Calculations on Li2Ti7Nb6O30 [P3] (-3% uniaxial strain along [1-100]) with HSE06 hybrid DFT yield a lattice constant c of 23.41 Å, a density of 4.410 g/cm³, a mean distance to the nearest neighbour of 1.851 Å, a shortest distance from Li to its first shell of neighbours of 1.883 Å, a longest distance from Li to its first shell of neighbours of 2.030 Å and a mean transverse strain of 0.843 %.

Calculations on CuGaTi₂O₆ [R3] (under biaxial strain of -1.2% in the (101̄0) plane) with DFT (PBEsol) yield a lattice constant c of 13.50 Å, a density of 5.432 g/cm³, a mean distance to the nearest neighbour of 1.898 Å, a shortest distance from Ti to its first shell of neighbours of 1.876 Å, a longest distance from Ti to its first shell of neighbours of 2.102 Å and a strain normal to the (10-10) plane of 1.157 %.

When unstrained V2O3 (corundum, R-3c) is measured, c = 14.002 Å (298 K) and the density is 4.87 g/cm³ (given as specific gravity). Calculations on corundum-type V2O3 [R-3c] (+2% uniaxial strain along [11-20]) with r2SCAN meta-GGA yield a lattice constant c of 13.95 Å, a density of 4.938 g/cm³, a mean distance to the nearest neighbour of 1.960 Å, a shortest distance from O to its first shell of neighbours of 1.955 Å, a longest distance from O to its first shell of neighbours of 2.081 Å and a mean transverse strain of -0.871 %.

With r2SCAN meta-GGA, we obtain for ScPd₂Ga₄ [R3̄m] (uniaxial strain ∥ [112̄0]: +1%) a lattice constant c of 21.37 Å, a density of 7.621 g/cm³, a mean distance to the nearest neighbour of 2.585 Å, a shortest distance from Ga to its first shell of neighbours of 2.546 Å, a longest distance from Ga to its first shell of neighbours of 2.995 Å and a mean transverse strain of -0.345 %.

With r2SCAN meta-GGA, we obtain for TaNb₃Ni₈ [P3m1] (under biaxial strain of +0.5% in the (101̄0) plane) a lattice constant c of 7.782 Å, a density of 10.10 g/cm³, a mean distance to the nearest neighbour of 2.485 Å, a shortest distance from Ta to its first shell of neighbours of 2.743 Å, a longest distance from Ta to its first shell of neighbours of 3.024 Å and a strain normal to the (10-10) plane of -0.431 %.

With r2SCAN meta-GGA, we obtain for GaAl₂N₂As [P3m1] (under biaxial strain of +1.5% in the (101̄0) plane) a lattice constant c of 17.20 Å, a density of 4.426 g/cm³, a mean distance to the nearest neighbour of 2.018 Å, a shortest distance from N to its first shell of neighbours of 1.911 Å, a longest distance from N to its first shell of neighbours of 2.016 Å and a strain normal to the (10-10) plane of -1.074 %.

With r2SCAN meta-GGA, we obtain for Cu3Al [P63/mmc] (-2.25% biaxial strain in the (10-10) plane) a lattice constant c of 4.093 Å, a density of 7.671 g/cm³, a mean distance to the nearest neighbour of 2.515 Å, a shortest distance from Cu to its first shell of neighbours of 2.509 Å, a longest distance from Cu to its first shell of neighbours of 2.627 Å and a strain normal to the (10-10) plane of 2.158 %.

As measured, unstrained BaMoO4 (scheelite, I41/a) has a density of 4.975 g/cm³. As measured, unstrained BaMoO4 (tetragonal, I41/a) has a = 5.608, c = 12.702 Å (solid-state reaction at 900 C for 15 h, powder XRD). With HSE06 hybrid DFT, we obtain for tetragonal barium molybdate (uniaxial strain ∥ [100]: -3%) a lattice constant c of 12.89 Å, a density of 4.926 g/cm³, a mean distance to the nearest neighbour of 1.925 Å, a shortest distance from Ba to its first shell of neighbours of 2.745 Å, a longest distance from Ba to its first shell of neighbours of 2.790 Å and a mean transverse strain of 1.133 %.

Calculations on ScZr2Rh4Zn [R-3m] (+1.5% biaxial strain in the (11-20) plane) with r2SCAN meta-GGA yield a lattice constant c of 22.52 Å, a density of 8.866 g/cm³, a mean distance to the nearest neighbour of 2.724 Å, a shortest distance from Zn to its first shell of neighbours of 2.752 Å, a longest distance from Zn to its first shell of neighbours of 3.180 Å and a strain normal to the (11-20) plane of -1.844 %.

Calculations on HfZr4Zn [P4/mmm] (-0.75% biaxial strain in the (100) plane) with r2SCAN meta-GGA yield a lattice constant c of 12.41 Å, a density of 7.852 g/cm³, a mean distance to the nearest neighbour of 3.031 Å, a shortest distance from Zn to its first shell of neighbours of 2.898 Å, a longest distance from Zn to its first shell of neighbours of 3.245 Å and a strain normal to the (100) plane of 0.749 %.

Experiment gives unstrained TaS2 (2s, P63/mmc) a density of 6.93 g/cm³ (x-ray). Experiment gives unstrained TaS2 (4Hb, P63/mmc) a = 3.332, c = 23.62 Å. With r2SCAN+D3(BJ), we obtain for 4Hb-tantalum(IV) sulfide (uniaxial strain ∥ [11̄00]: +1.5%) a lattice constant c of 23.75 Å, a density of 7.009 g/cm³, a mean distance to the nearest neighbour of 2.466 Å, a shortest distance from S to its first shell of neighbours of 2.461 Å, a longest distance from S to its first shell of neighbours of 2.485 Å and a mean transverse strain of -0.312 %.

Calculations on Mo10B4AsP [I422] (+1% uniaxial strain along [100]) with r2SCAN meta-GGA yield a lattice constant c of 11.08 Å, a density of 9.109 g/cm³, a mean distance to the nearest neighbour of 2.288 Å, a shortest distance from As to its first shell of neighbours of 2.594 Å, a longest distance from As to its first shell of neighbours of 2.776 Å and a mean transverse strain of -0.328 %.